Calculated properties

According to r²SCAN, orthorhombic La₄Ir₃Ga (space group No. 25) has a G of 18.5 GPa, a Young's modulus E of 51.3 GPa, a transverse contraction ratio of 0.39, a mass per unit volume of 10 g/cm3, a K of 77.9 GPa and an A^U of 0.59.

At the r²SCAN level, tetragonal SrPd₂As₂ (space group No. 139) shows a G of 24.1 GPa, a Young's modulus E of 65.7 GPa, a transverse contraction ratio of 0.36, a mass per unit volume of 7.15 g/cm3, a K of 78.6 GPa and an A^U of 1.7.

At the r²SCAN level, hexagonal PbNbS₂ (space group No. 194) shows a G of 27.1 GPa, a Young's modulus E of 72.6 GPa, a transverse contraction ratio of 0.34, a mass per unit volume of 6.85 g/cm3, a K of 75.6 GPa and an A^U of 8.6.

At the r2SCAN+U level, orthorhombic Sr₉Cr₅O₁₈ (space group No. 36) shows a G of 69.0 GPa, a Young's modulus E of 173 GPa, a transverse contraction ratio of 0.25, a mass per unit volume of 5.06 g/cm3, a K of 117 GPa and an A^U of 0.05.

According to r²SCAN, orthorhombic Al₂W₃O₁₂ has a G of 42.1 GPa, a Young's modulus E of 100 GPa, a transverse contraction ratio of 0.19, a mass per unit volume of 5.06 g/cm3, a K of 51.6 GPa and an A^U of 0.38. In the lab, it shows a density of 5080 kg/m³.

At the r²SCAN level, Ca5LaAu6 (space group Cmmm) shows a G of 23.6 GPa, a Young's modulus E of 62.3 GPa, a transverse contraction ratio of 0.32, a mass per unit volume of 8.75 g/cm3, a K of 58.4 GPa and an A^U of 0.04.

According to r²SCAN, tetragonal Y₂Cu₃Ga₅ (space group No. 115) has a G of 44.3 GPa, a Young's modulus E of 115 GPa, a transverse contraction ratio of 0.30, a mass per unit volume of 6.91 g/cm3, a K of 98.0 GPa and an A^U of 0.15.

According to r²SCAN, monoclinic Ca₆Pd₂N (space group No. 14) has a G of 17.3 GPa, a Young's modulus E of 44.8 GPa, a transverse contraction ratio of 0.30, a mass per unit volume of 3.26 g/cm3, a K of 37.0 GPa and an A^U of 0.47.

At the r²SCAN level, Nb2Co2Zn (space group P4/mbm) shows a G of 78.0 GPa, a Young's modulus E of 204 GPa, a transverse contraction ratio of 0.30, a mass per unit volume of 8.57 g/cm3, a K of 173 GPa and an A^U of 0.28.

According to r²SCAN, BaBi2Al4O12 (space group I4/m) has a G of 55.0 GPa, a Young's modulus E of 146 GPa, a transverse contraction ratio of 0.33, a mass per unit volume of 6.27 g/cm3, a K of 143 GPa and an A^U of 5.2.

According to r²SCAN, rhombohedral DyZnPO (space group No. 166) has a G of 63.3 GPa, a Young's modulus E of 160 GPa, a transverse contraction ratio of 0.26, a mass per unit volume of 6.98 g/cm3, a K of 111 GPa and an A^U of 0.09.

At the r²SCAN level, Ag3AlF6 (space group P21/c) shows a G of 8.3 GPa, a Young's modulus E of 24.0 GPa, a transverse contraction ratio of 0.44, a mass per unit volume of 5.83 g/cm3, a K of 60.6 GPa and an A^U of 2.2.